First-principles data

[r2SCAN on PBEsol geometries] nickel monoaluminide (NiAl) (Pm-3m), random substitution of aluminum by hafnium, 2.8 per 100 lattice sites, or 6% of the Al sites: density of states at the Fermi level = 0.37 states/(eV atom)
[DFT-PBEsol] elemental rhodium (Rh) (Fm-3m), random substitution of rhodium by hafnium, 12.0 per 100 lattice sites: density of states at the Fermi level = 1.1 states/(eV atom)